Simulation summary

- o-HfO2 (space group Pca2_1, orthorhombic), chromium in an interstitial position: HSE (remark: a lower state may be missing; a further charge may be stable; this method missed its lab check) lowest stable charge 0.00 e